Calculated properties

reaction Rh(CH3CH(CH2)CH3)Cl2* → Rh(CH3C(CH2)CH3)Cl2* + H* on Al/Rh-terminated RhAl(110); RPBE//rev-vdW-DF2 (remark: the saddle is mainly another motion than the bond's breaking; further bonds break past the saddle); activation barrier relative to the adsorbed reactant 0.38 eV
diamond cubic Si [Fd3̄m], Feᵢ–Sn_Si center, charge +1, spin 3/2, about C2v symmetry, nucleus: Si with 4 Si at 2.35 to 2.39 Å and 1 Fe at 2.79 Å, 2.79 Å from the atom with the most spin; DD-PBE0 on HSE06 geometries; atomic spin population (Voronoi partitioning) -0.014 electrons
Si(001)/Si₂N₂O interface, Si dangling bond (backed by three Si, a centre of the Pb family) near the interface, 0.8 Å into the Si from interface 1, total charge 0, reaction: Si• + H2 → Si-H + H; r2SCAN+rVV10 (remark: one path at one site in one model; the released atom ends up bonded, not free; an end point may not be fully relaxed; more than one step, with one saddle converged; the same calculation in HSE06 missed its lab check); transition-state energy, E_TS, with the bare neutral dangling bond and H₂ in the gas phase as the energy zero 1.22 eV
CHCCCHCHC* → CCHCHCCC* + H* on Al/Ir-terminated IrAl(110); harmonic transition-state theory on optB88-vdW//rev-vdW-DF2 (remark: the same calculation in rev-vdW-DF2 missed its lab check on barriers); log10 of the forward rate constant in s⁻¹ at 200 °C 4.8; log10 of the forward rate constant in s⁻¹ at 300 °C 6.3; log10 of the forward rate constant in s⁻¹ at 400 °C 7.4; log10 of the reverse reaction rate per site in s⁻¹ at unit coverages and 300 °C 3.7